First-principles data

1. silicon-rich hydrogenated amorphous silicon nitride (SiN:H) with 13% H (modelled as Si52N56H16), reaction Si-N + H2 → Si-H + H-N of one molecule with one Si-N bond, at one 1.79 Å bond picked as typical, with the attacked Si bonded to 1 H, 2 N and 1 Si, and the leaving N to 3 Si at angles of 108° and 115° to the bond, at the transition state: r2SCAN+rVV10 (remark: the glass is a bond-switching model; other bonds change too) imaginary wavenumber with the rest of the glass held still 1143 cm-1, distance from the attacked Si to the leaving N 2.19 Å, distance from the attacked Si to the molecule's attacking H 1.61 Å, distance from the molecule's attacking H to the transferred H 0.97 Å, distance from the leaving N to the transferred H 1.40 Å
2. gas-phase reaction Si(nPr)(OMe)3 + H2O → Si(nPr)(OH)(OMe)2 + MeOH: ωB97M-V//PBE0-D3(BJ) in PySCF (remark: not checked against measurements) reaction enthalpy at 298 K 1.6 kJ/mol
3. elementary step CHCHCHCHCH* + * → CHCHCCHCH* + H* on NiSi2(111) with Si termination: RPBE//rev-vdW-DF2 activation barrier from the adsorbed reactant 1.14 eV
4. CH3NC(CH3)N surface species on a RuAl(100) slab with aluminum termination: rev-vdW-DF2 (remark: this method missed its lab check; the program warned about an electronic state) formation energy (against CH4(g), NH3(g) and H2(g)) 1.82 eV
5. interstitial O in amorphous In-Ga-Zn-O with an In:Ga:Zn atomic ratio of 1:4:1, at a site where it rests at charge 0 as a peroxide ion, with O bonded to Zn at 1.96 Å, Ga at 2.08 Å, and O bonded to Ga at 1.88 Å, Zn at 2.08 Å, Fermi level at the conduction band minimum, against ½O2: DD-PBE0 (remark: a learned potential made the glass; not checked against measurements, and a related check on crystals missed; a single hole may be bound too weakly; one site in one model) formation energy (charge -1) -0.29 eV
6. hydroxyl-terminated α-Al2O3(0001), 15.3 bridging OH per nm², reaction O-H* + O-SiH2(NEt2)* → (O)2SiH2* + HNEt2 (later ligand exchange; following O-H* + SiH2(NEt2)2 → O-SiH2(NEt2)* + HNEt2; the grafted Si is bonded to one O of the surface), 1.37 nm² cell: RPBE//r2SCAN+rVV10 (remark: r2SCAN+rVV10 missed its lab check on barriers; a higher saddle may lie on the way) activation barrier 1.02 eV, reverse barrier (from the adsorbed products) 0.42 eV
7. hexagonal aluminum nitride (space group P63mc, no. 186), I1 stacking fault on (0001), under 2% tensile biaxial strain in the plane: PBEsol on r2SCAN geometries (remark: not checked against measurements) fault energy 132 mJ/m²
8. Si-for-Hf substitution at the (100)-plane 180° ferroelectric domain wall in o-phase (Pca2_1) HfO2, with the tetragonal pattern kept and the polar layers in register, charge 0, defect at (0, 0, 0) of the non-polar parent's cell, one defect per 51 Å² of wall, wall moving with oxygen staying in its cation tetrahedron: HSE06 on r2SCAN+rVV10 geometries (remark: not checked against measurements; the fixed cell favours places midway through a step; depends on the cell's width) highest overall climb for the wall to pass the defect (easier direction) 1.032 eV, highest overall climb for the wall to pass the defect (harder direction) 1.038 eV